hybrid DFT (HSE06) gives the point defect Pd_Si in 4H-carborundum (P6_3mc, hexagonal) (4H polytype, charge -1, spin 3/2, on the hexagonal site of Si, about C3v symmetry, nucleus: Si with 4 C at 1.83 to 1.90 Å, 3.09 Å from the atom with the most spin, mean of 6 alike) (remark: the isotropic part lacks core polarization) an isotropic hyperfine interaction with the ²⁹Si nucleus of 1.27 MHz and an A_dip(²⁹Si) (A∥ = A_iso + 2A_dip) of -0.23 MHz.
ωB97X-D3(BJ) predicts that the gas-phase adduct of Ta(OH)2Cl3 with H2O preceding protonolysis to Ta(OH)3Cl2 and HCl (singlet state) has an entropy change from the isolated reactants at 298 K and 1 bar of -137.5 J/(mol K) and a sum of Hirshfeld atomic charges Σq over the fragment from reactant 1 of -0.21 e.
PBE0-D3(BJ)//ωB97X-D3(BJ) predicts that the gas-phase dissociative electron attachment e⁻ + VH(NHMe)3 → V(NHMe)3 + H⁻ (remark: not checked against measurements) has a thermochemical threshold E_th(0 K) of 1.74 eV.
r2SCAN+rVV10 predicts that a neutral In atom on Si's site in H-terminated Si(001)-(2×1) under −3.0% biaxial strain (cell area 2.22 nm²) (remark: its k-points omit Γ, so the gap may be too wide) has a slab HOMO w.r.t. the vacuum level, In in the top atomic plane of -4.92 eV, a lowest unoccupied level of the slab with In in the top atomic layer, relative to vacuum of -4.63 eV, a highest occupied state of the slab with In in the second atomic layer, with respect to vacuum of -4.83 eV and an E_LUMO of the slab with In in the second atomic layer, referenced to the vacuum level of -4.68 eV.
r2SCAN+rVV10 gives Sc/V co-substituted Pca2₁ HfO2 (Sc on 3.12% of cation sites, V on 3.12% of cation sites) (stress-free cell, one SQS of composition Hf30ScVO64, uniform +P to -P reversal, polar ↔ spacer layers) (remark: this method missed its lab check; another path to the same state is lower; real films switch at far lower fields) an intrinsic switching field from the maximum slope of the energy path, forward of 14.5 MV/cm and an intrinsic coercive field for backward switching, from the steepest slope of the energy path of 14.8 MV/cm.
RPBE//rev-vdW-DF2 predicts that the dissociation of Ta(CH3O)5(NH3)* into Ta(CH3O)5(NH2)* and H* on N-terminated ε-TaN(10-11) (remark: this method puts whole depositions too far uphill) has a ΔE_r (each adsorbed species calculated separately) of -0.17 eV.
r2SCAN+rVV10 predicts that acetylacetone (enol) adsorbed on bare β-Si3N4(10-10) (coverage 0.76 × 10¹⁴ cm⁻², molecular state) (remark: at best metastable, as a reacted form is lower in r2SCAN+rVV10; a bond of the surface opens) has a closest bonding distance of adsorbate C to surface Si of 1.89 angstrom, a closest bonding distance of adsorbate O to surface Si of 1.64 angstrom, a largest change in C–O bond distance upon adsorption of 0.138 angstrom, a largest adsorption-induced change in C-C bond length of 0.136 angstrom and a largest change in O–H bond distance upon adsorption of -0.071 angstrom.
DFT (LDA) predicts that a bilayer of BiTeI (I-Bi-Te from the bottom) on BiTeI (Te-Bi-I from the bottom) midway between AbC AcB and AbC BaC stacking (stacking notation starts at the bottom, capitals mark anions) (remark: not checked against measurements) has an energy difference relative to the AbC AcB stacking configuration of 18.85 meV per unit cell and an interlayer gap Δz between the interfacial atomic planes of 3.262 angstrom.
rev-vdW-DF2 predicts that the band of the bend of CH bonded to two C and two Mo (the 7th highest in wavenumber of 7 such; 3 modes per cell) at the reacting site before the step C5H5* + H* → CpH (earlier: CpH dissociates at a bond to H) on clean (110) surface of molybdenum (1.1 nm² surface cell) (remark: such values missed their lab check in r2SCAN+rVV10) has an intensity-weighted ⟨ν̃_harm⟩ of 749 1/cm.
RPBE on rescaled PBEsol geometries predicts that the (2-1-10) surface of Co (P63/mmc) (unreconstructed, terrace ending in a close pair of planes, vicinal to (10-10), second lowest-energy edge termination in PBEsol, whose least coordinated atom is Co with 5 neighbours) (remark: not checked against measurements) has a specific surface energy of 2.56 J/m^2. In the lab, Co (Fm-3m) shows a mean surface energy of 2.282 J/m² (high temperature, near melting point).
transition-state theory on PBEsol predicts that a single Nb adatom at an A step (with a square microfacet) of Pd(111) (remark: the same calculation in r2SCAN+rVV10 missed its lab check on barriers; the adatom is metastable, as it's lower once it enters or rearranges the surface; the prefactor is assumed, and may be tenfold off; only a scale, as the barrier is under 3 kT) has an adatom jump rate per path on the terrace at 25 °C of 2.5e+11 s⁻¹, an adatom jump rate per path on the terrace at 100 °C of 4.4e+11 s⁻¹, an adatom jump rate per path on the terrace at 250 °C of 8.3e+11 s⁻¹ and an adatom jump rate per path on the terrace at 400 °C of 1.2e+12 s⁻¹.
PBEsol on HSE06 geometries predicts that the mean line of the regular Hf atoms inside the amorphous HfO2 in a stack of HfO2/SiO2 dielectric stack on the (001) surface of Si0.75Ge0.25 constrained in plane to the Si lattice constant (remark: one small model of the interface; the alloy is an ordered stand-in; the frozen core made Hf's shifts 21% too large in test molecules) has an atom-to-atom standard deviation σ of the Hf 4f chemical shift (initial state) of 0.19 eV.